Computed values

r2SCAN meta-GGA predicts that orthorhombic ordered Ba0.5Sr0.5Ti0.5Zr0.5O3 (Pmmm) has a mean electron mass of 0.66 electron masses.
DFT-LDA gives rhombohedral NiAgAl2 (R3m) a volume of 14.0 Å³ per atom.